Computed values

α-AlF3(01-12), 5c site, ligand transfer F* + SiBr4 → Br* + SiFBr3, which hands Br to a top Al atom (originally bonded to 5 F), 1.92 nm² cell by HSE06-D3(BJ)//r²SCAN+rVV10 (remark: r2SCAN+rVV10 missed its lab check on barriers) -> energy barrier from the adsorbed state 0.25 eV, saddle-point energy relative to the separated reactants -0.41 eV, reverse barrier (from the adsorbed state) 0.12 eV
α-quartz SiO2(0001) with 9.7 geminal silanols per nm², ordered monolayer of the aminosilane C15H36N2Si (O-H* + R-SiMe2(NMe2) → O-SiMe2R* + HNMe2, R = 11-aminoundecyl), 1.95 molecules per nm², 2 per cell by rev-vdW-DF2 (remark: this kind of calculation missed its lab check) -> SAM thickness (uncoated surface's top atom to molecules' top atom, H atoms excluded) 8.2 Å